First-principles data

Task: estimate the CCSD(T) with measured sublimation enthalpies result for the reaction MoO2Br2(g) + 2 H2(g) + 2/3 NH3(g) → Mo(s) + 1/3 N2(g) + 2 HBr(g) + 2 H2O(g).
Answer: ΔH_rxn(298 K) -0.18 eV

Task: estimate the CCSD(T) with measured sublimation enthalpies result for the reaction Ru(CH3)Cp(CO)2(g) + chd(g) → Ru(s) + C6H6(g) + CpH(g) + 2 CO(g) + CH4(g) (chd: 1,3-cyclohexadiene).
Answer: ΔH_rxn(298 K) 0.19 eV